| Formula | Symmetry | Case | Method | Remark | Result |
|---|---|---|---|---|---|
| wurtzite AlN | P63mc | C on N's site next to Y on Al's site, charge +3, C1 symmetry, atom: the defect's C, with 1 N, 2 Al and 1 Y as neighbours | r2SCAN | the structure may be metastable in r2SCAN | single-atom (Einstein) wavenumber (stiffest axis, with all other atoms held) 879 cm-1; single-atom (Einstein) wavenumber (middle axis, with all other atoms held) 711 cm-1; single-atom (Einstein) wavenumber (softest axis, with all other atoms held) 457 cm-1 |
| 4H-SiC | P63mc, No. 186 | F–Sc defect pair (F_C–Sc_Si), 4H polytype, charge +1, Cs symmetry, atom: the defect's F, with 2 Si and 1 Sc as neighbours | PBEsol at r2SCAN's lattice | - | single-atom (Einstein) wavenumber (stiffest axis, with all other atoms held) 393 cm-1 |